According to hybrid DFT (HSE06), tetragonal ordered CuIn₀.₅Ga₀.₅ (No. 123) has a ΔH_f of 0.02 eV/atom. According to SCAN, cubic NiIn₄ (No. 221) (remark: doubtful: it includes the strain energy of another functional's geometry) has a ΔH_f of -0.04 eV/atom. At the DFT (r2SCAN) level, orthorhombic Ta₂IrCo₅ (No. 38) shows a ΔH_f of -0.17 eV/atom. At the SevenNet-l3i5 (machine-learned potential) level, monoclinic Li₂CdSiSe₃Te (No. 8) shows a ΔH_f of -0.76 eV/atom. At the DFT (PBEsol) level, tetragonal Ga₂Al₄P₃Sb₃ (No. 115) shows a ΔH_f of -0.25 eV/atom. At the SCAN+rVV10 level, CdGe2I6 (C2/m) shows a ΔH_f of -0.67 eV/atom. At the rev-vdW-DF2 level, tetragonal LiAlS₂ (No. 122) shows a ΔH_f of -1.45 eV/atom. According to DFT-LDA, cubic MoNi₂ (No. 227) has a ΔH_f of -0.04 eV/atom. At the PET-OMAD-S (machine-learned potential) level, hexagonal Mo₄GeC₂Sb (No. 187) shows a ΔH_f of -0.08 eV/atom. At the DFT (PBEsol) level, hexagonal YAgP (No. 187) shows a ΔH_f of -0.82 eV/atom. According to PBEsol+D3, tetragonal InO (No. 139) has a ΔH_f of -1.40 eV/atom. At the r²SCAN+rVV10 level, tetragonal NbNi₄ (No. 87) shows a ΔH_f of -0.17 eV/atom. According to SevenNet-0 (machine-learned potential), tetragonal MgY₂ScAs (No. 123) has a ΔH_f of -0.38 eV/atom. At the hybrid DFT (HSE06) level, cubic Ni₇Hg (No. 225) shows a ΔH_f of 0.03 eV/atom. According to r²SCAN-L, Ta3ZrN4 (P-6m2) has a ΔH_f of -1.32 eV/atom. According to SOGGA, orthorhombic Au₃NbSe₂Te₂ (No. 35) (remark: doubtful: it includes the strain energy of another functional's geometry) has a ΔH_f of -0.23 eV/atom. According to SevenNet-l3i5 (machine-learned potential), orthorhombic In₃Al₂NP₄ (No. 44) has a ΔH_f of -0.37 eV/atom. At the hybrid DFT (HSE06) level, Ti3Fe2Ga (P4/mmm) shows a ΔH_f of -0.08 eV/atom. According to r²SCAN+rVV10, tetragonal MgSn₂GeO₄ (No. 107) has a ΔH_f of -1.60 eV/atom. At the AM05 level, cubic CaYZn₄ (No. 216) (remark: doubtful: it includes the strain energy of another functional's geometry) shows a ΔH_f of -0.31 eV/atom. At the vdW-DF2 level, rhombohedral Mg₂Cd₃SeTe₄ (No. 160) (remark: doubtful: it includes the strain energy of another functional's geometry) shows a ΔH_f of -0.69 eV/atom. According to rev-vdW-DF2, tetragonal LaYIr₂B₂N₂ (No. 99) (remark: doubtful: it includes the strain energy of another functional's geometry) has a ΔH_f of -1.20 eV/atom. At the PBEsol+D3 level, Sb3O4Br (P4/mmm) shows a ΔH_f of -1.34 eV/atom. According to hybrid DFT (HSE06), W4Pt (R-3m) (remark: doubtful: it includes the strain energy of another functional's geometry) has a ΔH_f of 0.18 eV/atom. At the LAK level, LaSn (Cmcm) (remark: doubtful: it includes the strain energy of another functional's geometry) shows a ΔH_f of -0.83 eV/atom. According to hybrid DFT (HSE06), monoclinic Cs₂SnGeF₂Br₄ (No. 6) has a ΔH_f of -1.70 eV/atom. According to DFT (r2SCAN), monoclinic In₃GaP₃As (No. 8) has a ΔH_f of -0.38 eV/atom. At the DFT-LDA level, monoclinic LaSeO₃Cl (No. 11) shows a ΔH_f of -2.13 eV/atom. At the DFT-LDA level, monoclinic BaSrCa₂N₈ (No. 3) (remark: doubtful: it includes the strain energy of another functional's geometry) shows a ΔH_f of -0.86 eV/atom. At the DFT (r2SCAN) level, ScSnN (P-6m2) shows a ΔH_f of -0.82 eV/atom. According to DFT (PBEsol), MgAl2B6 (R-3m) has a ΔH_f of -0.12 eV/atom. At the hybrid DFT (HSE06) level, tetragonal Ti₂ZnPb (No. 123) shows a ΔH_f of -0.12 eV/atom.